First-principles data

GaP, vacancy-nitrogen pair (V_P–N_P), charge state +3 | DFT (r2SCAN) | net Bader charge of one gallium atom located 4.6 Å from the centre of the defect 0.74 e | average Bader charge of 4 P atoms 5.0 Å from the defect center -0.80 e | net Bader charge of one phosphorus atom located 5.7 Å from the centre of the defect -0.78 e